DFT results

rhombohedral Ga<sub>5</sub>Al<sub>3</sub>P<sub>8</sub> in R3m
functional: r²SCAN
formation energy: -0.61 eV/atom

tetragonal Ti<sub>2</sub>ZnSn in P4/mmm
functional: HSEsol
lowest optical phonon frequency at Γ (imaginary shown as negative): 156.2 cm^-1

rhombohedral TaIrCoAl in R3m
functional: MS1
calculated energy band gap: 0.43 eV

monoclinic Rb<sub>2</sub>H<sub>2</sub>S in C2/c, constrained to the K<sub>2</sub>H<sub>2</sub>S lattice
functional: HSE
calculated energy band gap: 4.45 eV

TaTi3C2Si2 in Pmm2
functional: SOGGA
cell volume per atom: 13.4 Å3/atom

tetragonal tantalum monoarsenide in I4<sub>1</sub>md, [001] axis strained uniaxially by +1%
functional: SevenNet-0+D3(BJ) (machine-learned potential)
lowest optical phonon frequency at Γ (imaginary shown as negative): 84.07 cm^-1

tetragonal ScRuZn<sub>2</sub> in I4/mmm, constrained to the YRuZn<sub>2</sub> lattice
functional: r²SCAN
average DOS within approximately ±0.2 eV of the Fermi level: 0.429 states/eV per atom
avg. Fermi velocity v<sub>F</sub>: 5.710 10⁵ m/s
direction-averaged Drude plasma frequency: 4.798 eV
intraband plasma frequency ω<sub>p</sub> (E ∥ ab): 5.227 eV
Drude plasma energy ħω_p along the c axis: 3.799 eV
orientationally averaged ρλ figure of merit: 12.88 10⁻¹⁶ Ω m²

Ag3PSe4 in Pmn21
functional: HSE
lowest optical phonon frequency at Γ (imaginary shown as negative): 22.10 cm^-1